Task: estimate the DFT (LDA) result for the (001) surface of Ba2HfS2Se2 (space group I4/mmm) (16.2 Å film) (remark: doubtful: it includes the strain energy of another functional's geometry).
Answer: surface energy 0.38 J/m2

Q: What does DFT-PBEsol give for zircon-type NdCrO4 (110) (t_film = 5.1 Å)?
A: The surface energy is 0.60 J/m2.

Q: What does WC give for Co2Ni3Al2 (001) (space group C2/m, No. 12) (t_film = 11.2 Å) (remark: doubtful: it includes the strain energy of another functional's geometry)?
A: The surface energy is 3.32 J/m2.

Task: estimate the r2SCAN+rVV10 result for CoAuIn3 (11-20) (space group P3m1, No. 156) (t_film = 4.5 Å).
Answer: surface energy 1.06 J/m2